DFT results

- Zr<sub>2</sub>BP [P6<sub>3</sub>/mmc, #194]: PBEsol net spin moment 0.00 μ_B/atom